{"compound": "YBiC₃N₆", "space_group": "Cm, No. 8", "method": "PET-OMAD-S (machine-learned potential)", "Voigt–Reuss–Hill shear modulus [GPa]": 37.86, "modulus of elasticity (Hill average) [GPa]": 100.3, "Poisson's ratio from the Hill-averaged bulk and shear moduli": 0.325, "longitudinal sound speed in the polycrystalline material [km/s]": 5.511, "shear sound speed (polycrystalline) [km/s]": 2.808, "Debye temperature (elastic) [K]": 397.0}
{"compound": "BaMgBiF", "space_group": "P4/nmm, No. 129", "method": "PET-MAD-S 1.6 (machine-learned potential)", "Voigt–Reuss–Hill shear modulus [GPa]": 21.74, "modulus of elasticity (Hill average) [GPa]": 54.59, "elastic stiffness constant C11 [GPa]": 78.88, "elastic stiffness constant C12 [GPa]": 13.17, "elastic stiffness constant C13 [GPa]": 27.13, "elastic stiffness constant C33 [GPa]": 46.62}
{"compound": "La₄Ni₃PdO₁₀", "space_group": "P-1, No. 2", "method": "PET-OMat-S (machine-learned potential)", "Voigt–Reuss–Hill shear modulus [GPa]": 43.69, "modulus of elasticity (Hill average) [GPa]": 117.3, "Poisson's ratio from the Hill-averaged bulk and shear moduli": 0.342, "longitudinal sound speed in the polycrystalline material [km/s]": 5.162, "shear sound speed (polycrystalline) [km/s]": 2.528, "Debye temperature (elastic) [K]": 355.3}
{"compound": "Mg2CdSnSe4", "space_group": "C2", "method": "SevenNet-l3i5 (machine-learned potential)", "Voigt–Reuss–Hill shear modulus [GPa]": 26.37, "modulus of elasticity (Hill average) [GPa]": 68.26, "highest Gamma-point phonon wavenumber of the calculated cell [cm^-1]": 216.6, "energy per atom referenced to the Pmm2 atomic arrangement [meV atom⁻¹]": 3.283, "Poisson's ratio from the Hill-averaged bulk and shear moduli": 0.294, "longitudinal sound speed in the polycrystalline material [km/s]": 4.141}
{"compound": "YPtNi₃Pd", "space_group": "Imma, No. 74", "method": "SevenNet-0 (machine-learned potential)", "Voigt–Reuss–Hill shear modulus [GPa]": 54.07, "modulus of elasticity (Hill average) [GPa]": 145.4, "Poisson's ratio from the Hill-averaged bulk and shear moduli": 0.345, "longitudinal sound speed in the polycrystalline material [km/s]": 4.738, "shear sound speed (polycrystalline) [km/s]": 2.305, "Debye temperature (elastic) [K]": 309.9}
{"compound": "NbRh₃", "space_group": "P6₃/mmc, No. 194", "method": "PET-OMAD-S (machine-learned potential)", "Voigt–Reuss–Hill shear modulus [GPa]": 130.6, "modulus of elasticity (Hill average) [GPa]": 338.4, "elastic stiffness constant C11 [GPa]": 452.4, "elastic stiffness constant C12 [GPa]": 198.5, "elastic stiffness constant C13 [GPa]": 162.5, "elastic stiffness constant C33 [GPa]": 528.3}
{"compound": "Be2IrZnO6", "space_group": "R-3", "method": "MACE-MPA-0 (machine-learned potential)", "Voigt–Reuss–Hill shear modulus [GPa]": 52.73, "modulus of elasticity (Hill average) [GPa]": 140.2, "Poisson's ratio from the Hill-averaged bulk and shear moduli": 0.329, "longitudinal sound speed in the polycrystalline material [km/s]": 5.736, "shear sound speed (polycrystalline) [km/s]": 2.896, "Debye temperature (elastic) [K]": 451.5}
{"compound": "Zr2CoPtCu2Al2", "space_group": "P-4m2", "method": "MACE-MPA-0 (machine-learned potential)", "remark": "doubtful: the cell is unstable against strain in DFT", "Voigt–Reuss–Hill shear modulus [GPa]": 27.56, "modulus of elasticity (Hill average) [GPa]": 78.02, "elastic stiffness constant C11 [GPa]": 208.2, "elastic stiffness constant C12 [GPa]": 106.1, "elastic stiffness constant C13 [GPa]": 145.0, "elastic stiffness constant C33 [GPa]": 175.8}
{"compound": "LuTaO₄ (lutetium orthotantalate)", "space_group": "Cmc2₁, No. 36", "method": "MACE-MPA-0 (machine-learned potential)", "Voigt–Reuss–Hill shear modulus [GPa]": 63.27, "modulus of elasticity (Hill average) [GPa]": 163.9, "Poisson's ratio from the Hill-averaged bulk and shear moduli": 0.295, "longitudinal sound speed in the polycrystalline material [km/s]": 5.007, "shear sound speed (polycrystalline) [km/s]": 2.698, "Debye temperature (elastic) [K]": 377.8}
{"compound": "NaAlW₂O₈ (sodium aluminum double tungstate)", "space_group": "P-3m1, No. 164", "method": "MACE-MPA-0 (machine-learned potential)", "Voigt–Reuss–Hill shear modulus [GPa]": 19.68, "modulus of elasticity (Hill average) [GPa]": 51.95, "elastic stiffness constant C11 [GPa]": 147.0, "elastic stiffness constant C12 [GPa]": 66.17, "elastic stiffness constant C13 [GPa]": 21.61, "elastic stiffness constant C33 [GPa]": 37.66}
{"compound": "TaAu₂", "space_group": "Cmmm, No. 65", "method": "SevenNet-0 (machine-learned potential)", "Voigt–Reuss–Hill shear modulus [GPa]": 36.13, "modulus of elasticity (Hill average) [GPa]": 101.3, "Poisson's ratio from the Hill-averaged bulk and shear moduli": 0.402, "longitudinal sound speed in the polycrystalline material [km/s]": 3.518, "shear sound speed (polycrystalline) [km/s]": 1.425, "Debye temperature (elastic) [K]": 183.7}
{"compound": "ZrPt₅Ag₂", "space_group": "I4/mmm, No. 139", "method": "EAM (force field)", "Voigt–Reuss–Hill shear modulus [GPa]": 28.51, "modulus of elasticity (Hill average) [GPa]": 80.68, "elastic stiffness constant C11 [GPa]": 184.3, "elastic stiffness constant C12 [GPa]": 150.3, "elastic stiffness constant C13 [GPa]": 145.6, "elastic stiffness constant C33 [GPa]": 170.3}
{"compound": "PbMgLa₂O₅", "space_group": "Immm, No. 71", "method": "MACE-MPA-0 (machine-learned potential)", "Voigt–Reuss–Hill shear modulus [GPa]": 33.80, "modulus of elasticity (Hill average) [GPa]": 91.39, "Poisson's ratio from the Hill-averaged bulk and shear moduli": 0.352, "longitudinal sound speed in the polycrystalline material [km/s]": 4.581, "shear sound speed (polycrystalline) [km/s]": 2.189, "Debye temperature (elastic) [K]": 294.5}
{"compound": "Cs₂Cu₂CrTe₄", "space_group": "C2/m, No. 12", "method": "PET-OMat-S (machine-learned potential)", "Voigt–Reuss–Hill shear modulus [GPa]": 13.51, "modulus of elasticity (Hill average) [GPa]": 34.63, "Poisson's ratio from the Hill-averaged bulk and shear moduli": 0.282, "longitudinal sound speed in the polycrystalline material [km/s]": 2.787, "shear sound speed (polycrystalline) [km/s]": 1.535, "Debye temperature (elastic) [K]": 162.6}
{"compound": "Ba3ZnS4", "space_group": "R-3c", "method": "MACE-MPA-0 (machine-learned potential)", "Voigt–Reuss–Hill shear modulus [GPa]": 20.63, "modulus of elasticity (Hill average) [GPa]": 52.21, "elastic stiffness constant C11 [GPa]": 71.51, "elastic stiffness constant C12 [GPa]": 24.38, "elastic stiffness constant C13 [GPa]": 20.97, "elastic stiffness constant C33 [GPa]": 60.25}
{"compound": "KN₃ (potassium azide)", "space_group": "R-3m, No. 166", "method": "MACE-MPA-0 (machine-learned potential)", "Voigt–Reuss–Hill shear modulus [GPa]": 6.02, "modulus of elasticity (Hill average) [GPa]": 16.75, "elastic stiffness constant C11 [GPa]": 28.61, "elastic stiffness constant C12 [GPa]": 17.07, "elastic stiffness constant C13 [GPa]": 27.81, "elastic stiffness constant C33 [GPa]": 65.81}
{"compound": "Cs₂ZnClI₃", "space_group": "Immm, No. 71", "method": "PET-OMat-S (machine-learned potential)", "Voigt–Reuss–Hill shear modulus [GPa]": 4.51, "modulus of elasticity (Hill average) [GPa]": 11.70, "Poisson's ratio from the Hill-averaged bulk and shear moduli": 0.297, "longitudinal sound speed in the polycrystalline material [km/s]": 1.947, "shear sound speed (polycrystalline) [km/s]": 1.046, "Debye temperature (elastic) [K]": 99.22}
{"compound": "Ga₂SiO₅", "space_group": "Pnma, No. 62", "method": "MACE-MPA-0 (machine-learned potential)", "Voigt–Reuss–Hill shear modulus [GPa]": 60.48, "modulus of elasticity (Hill average) [GPa]": 156.3, "Poisson's ratio from the Hill-averaged bulk and shear moduli": 0.292, "longitudinal sound speed in the polycrystalline material [km/s]": 6.854, "shear sound speed (polycrystalline) [km/s]": 3.712, "Debye temperature (elastic) [K]": 543.1}
{"compound": "Li₂MgSnTe₄", "space_group": "I-4, No. 82", "method": "WC", "Voigt–Reuss–Hill shear modulus [GPa]": 8.62, "modulus of elasticity (Hill average) [GPa]": 23.24, "elastic stiffness constant C11 [GPa]": 31.97, "elastic stiffness constant C12 [GPa]": 19.62, "elastic stiffness constant C13 [GPa]": 23.18}
{"compound": "KTaO₃ (potassium tantalum oxide)", "space_group": "Pm-3m, No. 221", "system": "initially P4mm", "method": "SevenNet-0+D3(BJ) (machine-learned potential)", "Voigt–Reuss–Hill shear modulus [GPa]": 116.2, "modulus of elasticity (Hill average) [GPa]": 289.8, "elastic stiffness constant C11 [GPa]": 418.5, "elastic stiffness constant C12 [GPa]": 76.82, "elastic stiffness constant C44 [GPa]": 89.43, "total-energy difference E − E_Pm-3m [meV atom⁻¹]": 0.00, "measured": "shear modulus = 124 GPa, Young's modulus = 316 GPa, C11 = 393.6 GPa, C12 = 103 GPa (cubic, single crystal, 298 K), C44 = 107.1 GPa"}
{"compound": "YAu₂Ga₂", "space_group": "P4/nmm, No. 129", "method": "SevenNet-0 (machine-learned potential)", "Voigt–Reuss–Hill shear modulus [GPa]": 6.97, "modulus of elasticity (Hill average) [GPa]": 20.41, "elastic stiffness constant C11 [GPa]": 92.51, "elastic stiffness constant C12 [GPa]": 89.72, "elastic stiffness constant C13 [GPa]": 90.77, "elastic stiffness constant C33 [GPa]": 129.2}
{"compound": "AuCd₄", "space_group": "I4/m, No. 87", "system": "same cell size and shape as AuAg₄", "method": "SevenNet-l3i5 (machine-learned potential)", "Voigt–Reuss–Hill shear modulus [GPa]": 14.80, "modulus of elasticity (Hill average) [GPa]": 42.86, "elastic stiffness constant C11 [GPa]": 160.3, "elastic stiffness constant C12 [GPa]": 128.8, "elastic stiffness constant C13 [GPa]": 125.4, "elastic stiffness constant C33 [GPa]": 156.8}
{"compound": "CoPt5", "space_group": "Cmmm", "method": "EAM (force field)", "Voigt–Reuss–Hill shear modulus [GPa]": 76.97, "modulus of elasticity (Hill average) [GPa]": 212.0, "Poisson's ratio from the Hill-averaged bulk and shear moduli": 0.377, "longitudinal sound speed in the polycrystalline material [km/s]": 4.417, "shear sound speed (polycrystalline) [km/s]": 1.962, "Debye temperature (elastic) [K]": 271.4}
{"compound": "Co₂Pd₂Cu", "space_group": "I4mm, No. 107", "method": "EAM (force field)", "Voigt–Reuss–Hill shear modulus [GPa]": 53.35, "modulus of elasticity (Hill average) [GPa]": 144.4, "elastic stiffness constant C11 [GPa]": 250.6, "elastic stiffness constant C12 [GPa]": 99.02, "elastic stiffness constant C13 [GPa]": 146.1, "elastic stiffness constant C33 [GPa]": 190.6}
{"compound": "Hf₂ZrTiSi₄", "space_group": "Pm, No. 6", "method": "SevenNet-0 (machine-learned potential)", "Voigt–Reuss–Hill shear modulus [GPa]": 61.69, "modulus of elasticity (Hill average) [GPa]": 162.3, "Poisson's ratio from the Hill-averaged bulk and shear moduli": 0.315, "longitudinal sound speed in the polycrystalline material [km/s]": 5.523, "shear sound speed (polycrystalline) [km/s]": 2.868, "Debye temperature (elastic) [K]": 372.8}
{"compound": "TiMnFePt", "space_group": "F-43m, No. 216", "method": "MACE-MPA-0 (machine-learned potential)", "Voigt–Reuss–Hill shear modulus [GPa]": 47.42, "modulus of elasticity (Hill average) [GPa]": 130.3, "elastic stiffness constant C11 [GPa]": 194.8, "elastic stiffness constant C12 [GPa]": 162.1, "elastic stiffness constant C44 [GPa]": 93.18, "Poisson's ratio from the Hill-averaged bulk and shear moduli": 0.374}
{"compound": "CsPtO₆I", "space_group": "P312, No. 149", "method": "r2SCAN", "Voigt–Reuss–Hill shear modulus [GPa]": 24.34, "modulus of elasticity (Hill average) [GPa]": 64.14, "elastic stiffness constant C11 [GPa]": 154.0, "elastic stiffness constant C12 [GPa]": 80.58, "elastic stiffness constant C13 [GPa]": 20.45}
{"compound": "2H-SiC", "space_group": "P63mc", "method": "MACE-MPA-0 (machine-learned potential)", "Voigt–Reuss–Hill shear modulus [GPa]": 161.7, "modulus of elasticity (Hill average) [GPa]": 388.9, "elastic stiffness constant C11 [GPa]": 456.1, "elastic stiffness constant C12 [GPa]": 132.9, "elastic stiffness constant C13 [GPa]": 52.50, "elastic stiffness constant C33 [GPa]": 572.8, "measured": "SiC (hexagonal (α), P63mc): shear modulus = 168.3 GPa (293 K); SiC (hexagonal, P63mc): Young's modulus = 480 GPa (293 K)"}
{"compound": "CdSnMg2Te4", "space_group": "I-4", "method": "PET-MAD-S 1.6 (machine-learned potential)", "Voigt–Reuss–Hill shear modulus [GPa]": 3.78, "modulus of elasticity (Hill average) [GPa]": 10.94, "elastic stiffness constant C11 [GPa]": 42.03, "elastic stiffness constant C12 [GPa]": 30.12, "elastic stiffness constant C13 [GPa]": 30.16, "elastic stiffness constant C33 [GPa]": 40.44}
{"compound": "Cs₂NaInClF₅", "space_group": "I4mm, No. 107", "method": "PET-OMat-S+D3(BJ) (machine-learned potential)", "Voigt–Reuss–Hill shear modulus [GPa]": 13.63, "modulus of elasticity (Hill average) [GPa]": 35.45, "elastic stiffness constant C11 [GPa]": 64.06, "elastic stiffness constant C12 [GPa]": 6.68, "elastic stiffness constant C13 [GPa]": 15.36, "elastic stiffness constant C33 [GPa]": 64.02}
{"compound": "Mn₂FePtNi₂", "space_group": "P4mm, No. 99", "method": "MACE-MPA-0 (machine-learned potential)", "Voigt–Reuss–Hill shear modulus [GPa]": 58.61, "modulus of elasticity (Hill average) [GPa]": 156.5, "elastic stiffness constant C11 [GPa]": 230.3, "elastic stiffness constant C12 [GPa]": 78.57, "elastic stiffness constant C13 [GPa]": 162.3, "elastic stiffness constant C33 [GPa]": 205.6}
{"compound": "PbO (lead monoxide)", "space_group": "P4/nmm, No. 129", "method": "r2SCAN+rVV10", "Voigt–Reuss–Hill shear modulus [GPa]": 20.79, "modulus of elasticity (Hill average) [GPa]": 53.31, "elastic stiffness constant C11 [GPa]": 129.0, "elastic stiffness constant C12 [GPa]": 38.36, "elastic stiffness constant C13 [GPa]": 15.17, "elastic stiffness constant C33 [GPa]": 39.63}